Simulation summary

compound	symmetry	case	method	remark	initial-state chemical shift of the Si 2p binding energy with respect to the defect-free host, averaged over 2 atoms located 3.5 Å from the center of the defect [eV]	initial-state Si 2p core-level binding energy shift relative to the pristine crystal, averaged over 3 atoms at 4.1 Å from the defect center (lower value of 2 inequivalent site types at that distance) [eV]	initial-state Si 2p core-level binding energy shift relative to the pristine crystal, averaged over 2 atoms at 4.1 Å from the defect center (higher value of 2 inequivalent site types at that distance) [eV]	initial-state chemical shift of the silicon 2p binding energy for one atom 4.4 Å from the centre of the defect, referenced to the perfect lattice [eV]
4H-SiC	P63mc	Mg on Si's site next to vanadium (V, which isn't a vacancy) on Si's site, 4H polytype, charge -1, on the Si site with 4 C at 1.88 to 1.89 Å and the Si site with 4 C at 1.89 to 1.90 Å	r2SCAN	such values missed their lab check	-0.61	-0.63	-0.11	-0.08